First-principles data

formula; system; method; remark; result
breakdown of (CH₃)₂NNH₂* into N(CH₃)₂* and NH₂* on an Ru(0001) surface carrying a preadsorbed Cl layer of 5.9 atoms per nm²; A = 1.02 nm²; rev-vdW-DF2; "this method missed its lab check on clean surfaces' barriers; any barrier to entering the layer is left out"; transition-state level on the energy profile, with the gas-phase reactant as zero -0.82 eV
SiCl₄* on Co/Si-terminated CoSi(100) precovered with 3.4 PF₃/nm²; A = 1.17 nm²; RPBE//rev-vdW-DF2; the same calculation in rev-vdW-DF2 missed its lab check on clean surfaces; "ΔE_ads (negative for stable adsorption) 0.61 eV; ΔE_ads relative to the clean surface (positive = weaker adsorption) 0.35 eV"
Sn–Ta pair (neutral atoms, isolated); lowest electronic state found, head-on collision, vs. center-of-mass energy; scalar-relativistic CCSD(T); "not checked against measurements; lacks spin-orbit coupling, which matters here; a point of its curve is missing"; "closest-approach distance at 1 eV 2.039 Å; closest-approach distance at 3 eV 1.950 Å"
hydroxylated wurtzite ZnO(0001), with 5.6 bridging OH per nm²; "surface Zn atom (bonded to 4 O; 1.3 Å below the adsorbate-free surface's top heavy atom) beside the adsorbed product of the step OH* + N2H4 → NHNH2* + H2O, coverage 0.92 per nm²"; r2SCAN ΔSCF on r2SCAN+rVV10 geometries; "the slab has an unscreened polarization field; the slab's own field lowers the top's lines by roughly 0.2 eV against the substrate's; its calibration, in a metal, may not carry over; the product may have lower forms"; BE(Zn 2p3/2) relative to E_vac of the surface prior to adsorption (single-line experimental calibration) 1024.77 eV